Calculated properties

- CuZn(OH)$_{3}$Cl [No. 11]: r2SCAN+rVV10 electron mass within layers 7.3 m_e, electron density of states mass 8.3 m_e, effective density of conduction states at 300 K 6e+20 per cm³, distance to the next conduction band of its spin 0.23 eV, hole mass 4.2 m_e, hole mass within layers 3.0 m_e
- LiTl(IO$_{3}$)$_{4}$ [No. 2]: r2SCAN+rVV10 electron mass within layers 1.3 m_e, electron density of states mass 2.1 m_e, effective density of conduction states at 300 K 7.4e+19 per cm³, distance to the next conduction band 1.25 eV, hole mass 3.7 m_e, hole mass within layers 3.5 m_e
- C$_{12}$H$_{12}$O$_{6}$P$_{2}$Pb [No. 15]: r2SCAN+rVV10 electron mass within layers 6.3 m_e, electron density of states mass 9.4 m_e, effective density of conduction states at 300 K 7.3e+20 per cm³, distance to the next conduction band 0.00 eV, hole mass 7.6 m_e, hole mass within layers 5.8 m_e
- ZrSeS [Pmn21]: r2SCAN+rVV10 electron mass within layers 0.49 m_e, electron density of states mass 2.2 m_e, effective density of conduction states at 300 K 8.1e+19 per cm³, distance to the next conduction band 0.00 eV, hole mass 0.43 m_e, hole mass within layers 0.35 m_e
- C$_{5}$H$_{3}$CoN$_{8}$NaO$_{2}$ [No. 15]: r2SCAN+rVV10 electron mass within layers 25 m_e, electron density of states mass 11 m_e, effective density of conduction states at 300 K 9.3e+20 per cm³, distance to the next conduction band of its spin 0.00 eV, hole mass 15 m_e, hole mass within layers 9.8 m_e
- CaCl$_{2}$F$_{2}$ [No. 12]: r2SCAN+rVV10 electron mass within layers 4.8 m_e, electron density of states mass 4.2 m_e, effective density of conduction states at 300 K 2.1e+20 per cm³, distance to the next conduction band 3.47 eV, hole mass 2.9 m_e, hole mass within layers 1.9 m_e
- VPtSe₄ [Cm]: r2SCAN+rVV10 electron mass within layers 0.64 m_e, electron density of states mass 2.0 m_e, effective density of conduction states at 300 K 7e+19 per cm³, distance to the next conduction band of its spin 0.26 eV, distance to the conduction bottom of the other spin 0.07 eV, hole mass 1.0 m_e
- ScPS$_{4}$ [No. 14]: r2SCAN+rVV10 electron mass within layers 1.6 m_e, electron density of states mass 2.4 m_e, effective density of conduction states at 300 K 9.6e+19 per cm³, distance to the next conduction band 0.06 eV, hole mass 1.6 m_e, hole mass within layers 1.2 m_e
- LiBr·2H$_{2}$O [No. 14]: r2SCAN+rVV10 electron mass within layers 0.44 m_e, electron density of states mass 0.44 m_e, effective density of conduction states at 300 K 7.2e+18 per cm³, distance to the next conduction band 1.83 eV, hole mass 3.1 m_e, hole mass within layers 2.2 m_e
- GdSI [No. 59]: r2SCAN+rVV10 electron mass within layers 4.3 m_e, electron density of states mass 8.4 m_e, effective density of conduction states at 300 K 6.1e+20 per cm³, distance to the next conduction band of its spin 0.00 eV, hole mass 1.1 m_e, hole mass within layers 1.4 m_e
- Li$_{2}$Cu$_{2}$PaTe$_{4}$ [No. 12]: r2SCAN+rVV10 electron mass within layers 4.1 m_e, electron density of states mass 6.5 m_e, effective density of conduction states at 300 K 4.2e+20 per cm³, distance to the next conduction band of its spin 0.02 eV, hole mass 0.73 m_e, hole mass within layers 0.71 m_e
- C$_{6}$H$_{8}$ClCuN$_{2}$ [No. 15]: r2SCAN+rVV10 electron mass within layers 16 m_e, electron density of states mass 13 m_e, effective density of conduction states at 300 K 1.2e+21 per cm³, distance to the next conduction band 0.00 eV, hole density of states mass 20 m_e, effective density of valence states at 300 K 2.3e+21 per cm³